| crystal | case | functional | remark | segregation energy relative to a substitutional site in bulk Al₃Sc (negative = favorable segregation) [eV] |
|---|---|---|---|---|
| Ta atom occupying one Al site at a Σ11 (113)/[1-10] symmetric tilt grain boundary in Cu3Au-type Al₃Sc | solute swapped for an Al atom 3.8 Å from the plane of the boundary, one per 1.11 nm² of boundary area | r²SCAN | not checked against measurements | -0.13 |